Computed values

Crystal & Space group & Functional & Result \\
\hline
Eu2AuAs & Fm-3m & PBE & formation enthalpy -1.03 eV atom⁻¹ \\
La2Mn2O5 & Cmcm, orthorhombic & r2SCAN+U & ρ_calc 6.01 g cm⁻³; energy above the convex hull of competing phases 138 meV per atom \\